La<sub>3</sub>S<sub>4</sub> (space group I-43d) / r2SCAN / C<sub>66</sub>: 28.3 GPa